Computed values

According to r2SCAN meta-GGA, palladium cadmium selenide (Pd5CdSe) (P4/mmm) has an E_form of -0.32 eV/atom.

According to r2SCAN meta-GGA, Sc4RuZnGa2 (R-3m) has an E_form of -0.63 eV/atom.

According to r²SCAN+U+rVV10, MnSn5Cl12 (C2/m) has an E_form of -1.14 eV/atom.

According to r2SCAN meta-GGA, Ca3Ag2Si4O14 (C2/c) has an E_form of -2.50 eV/atom.

At the r2SCAN meta-GGA level, intermetallic ScPd2Al4 (Pnma) shows an E_form of -0.74 eV/atom.

According to r²SCAN+U, sodium cadmium iron oxide (Na3Cd2FeO6) (C2/m) has an E_form of -1.46 eV/atom.

According to r2SCAN meta-GGA, lutetium palladium arsenide (LuPdAs) (P-62m) has an E_form of -1.23 eV/atom.

At the r2SCAN meta-GGA level, intermetallic La3Mg7Sn4 (C2/m) shows an E_form of -0.52 eV/atom.

At the r²SCAN+rVV10 level, lanthanum platinum bromide (La7PtBr12) (R-3) shows an E_form of -1.97 eV/atom.

According to r2SCAN meta-GGA, intermetallic Mg2Co2Al (Immm) has an E_form of 0.02 eV/atom.

According to r²SCAN+rVV10, C38H32F2N2Si2 (P-1) has an E_form of -0.10 eV/atom.

At the r2SCAN meta-GGA level, intermetallic La2Y2Mg (C2/m) shows an E_form of 0.04 eV/atom.

At the r2SCAN meta-GGA level, intermetallic Ti2VFe (P4/mmm) shows an E_form of -0.10 eV/atom.

At the r2SCAN meta-GGA level, Ag2GeTeO6 (P-31c) shows an E_form of -1.03 eV/atom.

According to r²SCAN+rVV10, YNaTeSe (R3m) has an E_form of -1.77 eV/atom.

At the r²SCAN+rVV10 level, SmAuSb2 (P4/nmm) shows an E_form of -0.79 eV/atom.